Formula, Symmetry, Functional, Result
Au1 Zn2 Zr2, C2/m, r²SCAN, volume 18.4 Å³/atom
Cl2 Cu1 K1, R-3m, r2SCAN+rVV10 shifted to the HSE06 gap, static refractive index n(0) 1.53; electronic part of the relative permittivity (εel) 2.35; refractive index at a wavelength of 589 nm 1.55; long-wavelength Δn 0.088; birefringence at a wavelength of 589 nm 0.090; Abbe number Vd 38
Ti4Pd3Zn2, P-3m1, r²SCAN, interband contribution to ε2 at 0.5 eV 73; interband contribution to ε2 at 0.75 eV 62; interband contribution to ε2 at 1 eV 45; interband contribution to ε2 at 1.25 eV 30; interband contribution to ε2 at 1.5 eV 27; interband contribution to ε2 at 2 eV 18
La3 O24 Y13, P1, r²SCAN, elastic stiffness constant C45 9.6 GPa; elastic stiffness constant C46 -0.2 GPa; elastic stiffness constant C56 0.0 GPa